DFT results

Ba2Pd3AuSn4 (space group P-4m2, #115), neutral boron at an interstitial site, vs. pure elements, 30 atoms/cell by GGA-PBEsol → formation energy 2.30 eV
La6PtZn5 (space group C2/m, #12), neutral platinum on the zinc site (next to 8 La), vs. pure elements, 36 atoms/cell by HSE (remark: doubtful: it includes the strain energy of another functional's geometry) → formation energy -1.93 eV
AgAuS (space group P21/m, #11), neutral sulfur monovacancy, vs. pure elements, 36 atoms/cell by HSE06+D3(BJ) (remark: doubtful: it includes the strain energy of another functional's geometry) → formation energy 2.82 eV
Rh2Cd5 (space group Pbam), neutral Ar interstitial, 28-atom cell, Rh-rich by PET-OMat-S (machine-learned potential) → formation energy 3.47 eV
GaAl5N5P (space group Cm, #8), neutral nitrogen monovacancy (site 5 of 5), vs. pure elements, 36 atoms/cell by HSE (remark: doubtful: it includes the strain energy of another functional's geometry) → formation energy 5.14 eV
USbTe (space group P4/nmm, #129), neutral antimony monovacancy, vs. pure elements, 24 atoms/cell by BEEF-vdW → formation energy 1.16 eV
Mg5RhCu4 (space group P4/mmm, #123), neutral magnesium monovacancy (site 3 of 3), vs. pure elements, 40 atoms/cell by r²SCAN → formation energy 2.48 eV
In7As5Sb2 (space group I-4m2, #119), neutral indium monovacancy (site 3 of 4), vs. pure elements, 28 atoms/cell by GGA-PBEsol → formation energy 2.21 eV
Ca6ZrSe8 (space group Fm-3m, #225), neutral selenium monovacancy (6-fold site), vs. pure elements, 30 atoms/cell by DFT-LDA (remark: doubtful: it includes the strain energy of another functional's geometry) → formation energy 4.66 eV
Ac2NOCl (space group P3m1), neutral N vacancy, 30-atom cell, from the pure elements by GGA-PBEsol → formation energy 3.44 eV
GaAl3PSb3 (space group R3m, #160), neutral gallium monovacancy, vs. pure elements, 32 atoms/cell by PET-OMAD-S (machine-learned potential) → formation energy 2.88 eV
Ti10PdSb5 (space group C2, #5), neutral carbon at an interstitial site, vs. pure elements, 32 atoms/cell by PET-MAD-S 1.6 (machine-learned potential) → formation energy 0.83 eV